| Formula | Symmetry | Method | Remark | Result |
|---|---|---|---|---|
| Sn4Se5S3 | Pm, No. 6 | r2SCAN+D3(BJ) | - | calculated smallest direct gap 1.042 eV |
| CsKPb2As2 | P3m1 | HSEsol | - | calculated smallest direct gap 0.861 eV; hole mass (harmonic mean over directions) 0.373 m_e |
| wurtzite-derived orthorhombic ZnSnN2 | Pna21, No. 33 | rev-vdW-DF2 | doubtful: the gap is so narrow that the bands may be crossed or inverted | calculated smallest direct gap 0.113 eV |
| sodium lanthanum tin oxide (NaLaSn2O6) | P4/mmm, No. 123 | LDA | - | calculated smallest direct gap 2.216 eV |